Simulation summary

r2SCAN+rVV10 run on LiScPt in No. 63, (021) surface finished: surface energy per unit area = 1.35 J/m2
r2SCAN meta-GGA run on wurtzite AgBr finished: formation energy from the elements = -0.43 eV atom⁻¹ [experiment: AgBr (Fm-3m): formation enthalpy -99.51 kJ/mol (298 K)]
r2SCAN meta-GGA run on TiW8Bi in I4/mmm, no spin finished: computed Eg = 0.00 eV
r2SCAN+rVV10 run on NaVW2S6 in No. 193 finished: G = 34 GPa, modulus of elasticity = 84 GPa